DFT results

At the MACE-MPA-0 (machine-learned potential) level, a neutral copper antisite on the silicon site (Cu$_{\mathrm{Si}}$) (3-fold site) in CaLa$_{2}$Cu$_{4}$Si$_{4}$ [Immm] (33-atom cell, from the pure elements) shows a formation enthalpy of 1.25 eV.
According to r2SCAN, WCo$_{5}$PtAl [Amm2] has a magnetization M of 0.77 μ_B/atom.
At the PET-OMat-S (machine-learned potential) level, platinum incorporated on the gold sublattice (Pt$_{\mathrm{Au}}$) (next to 11 Au and 1 Ti) in TiAu$_{8}$ [I4/mmm] (1 in 24) shows a ΔE$_{sub}$ of -0.25 eV.
At the PET-OMat-S (machine-learned potential) level, the (001) surface of YCu3P2 [C2/m] (6.3 Å film) shows a surface energy σ of 0.86 J m-2.
According to PBEsol, the (10$\bar{1}$0) surface plane of cesium hexachloroplumbate(IV) [P$\bar{3}$m1] (12.6 Å film) has a surface energy σ of 0.10 J m-2.
At the SG4 level, Sc$_{3}$AsSe [P2$_{1}$/m] shows a calculated band gap of 0.00 eV.
According to r²SCAN+D3(BJ)-ATM, a neutral N vacancy in LiSr4B3N6 [Im-3m] (28-atom cell) has a calculated largest spacing between adjacent energy levels near the Fermi level of 2.576 eV and a calculated energy separation between the highest filled and lowest empty states of 0.000 eV.
According to PET-OMat-S (machine-learned potential), FeNi$_{2}$ [I4/mmm] has a second-order elastic constant C$_{44}$ of 121.4 GPa, a polycrystalline Poisson's ratio ν (Hill average) of 0.282, a polycrystalline longitudinal elastic wave velocity v$_{l}$ of 5.628 km s⁻¹, a shear sound speed (polycrystalline) of 3.099 km s⁻¹ and a Debye temperature from elastic wave velocities of 461.9 K.
At the HSE12s level, the (110) surface of MgCdTe2 [Pmc21] (11.9 Å film) shows a calculated lowest direct bandgap of 2.684 eV.
At the v2-sregTM level, the (100) surface plane of Hf$_{3}$C$_{2}$O [C2/m] (4.9 Å film) shows a calculated band gap of 0.00 eV.
At the r²SCAN+D3(BJ) level, a nanosheet of Ta$_{2}$CSb$_{2}$ [R$\bar{3}$m] (3 layers) shows a calculated band gap of 0.00 eV.
According to HSEsol, the (101) surface of Al2TeSe4 [I4/m] (9.7 Å film) (remark: doubtful: it includes the strain energy of another functional's geometry) has a surface energy σ of 0.30 J m-2.
According to LDA, a neutral missing aluminum atom (V$_{\mathrm{Al}}$) in Ga$_{2}$AlP$_{3}$ [Cc] (48-atom cell) (remark: doubtful: the moment doesn't fit the electron count, so bands are partly filled on this k-mesh) has a calculated largest spacing between adjacent energy levels near the Fermi level of 1.200 eV and a calculated energy separation between the highest filled and lowest empty states of 0.000 eV.
At the HSE06 level, a neutral Ge vacancy (site 3 of 3) in CaRhGe2 [C2/m] (32-atom cell) shows an average DOS within approximately ±0.4 eV of the Fermi level of 0.398 states/eV per atom.
According to PBEsol, the (001) surface plane of Y$_{2}$SnTe$_{4}$ [C2/m] (20.3 Å film) has a surface energy σ of 0.90 J m-2.
At the HSE06 level, Cd$_{3}$Pb$_{2}$Sn$_{3}$S$_{8}$ [Pmm2] (remark: doubtful: it includes the strain energy of another functional's geometry) shows a Pb$_{5}$Sn$_{3}$S$_{8}$–Cd$_{5}$Sn$_{3}$S$_{8}$ mixing energy (Pmm2 endmembers as reference) of 33.10 meV atom⁻¹.